DFT results

Compound & Symmetry & Functional & Remark & Highest-frequency Γ mode without LO–TO splitting [cm-1] \\
\hline
Al1 P1 Sc2 & Cmcm & DFT (PBEsol) & without LO-TO splitting & 418 \\
Ge1 Ti2 & P63/mmc & PET-OMat-S (machine-learned potential) & without LO-TO splitting & 297 \\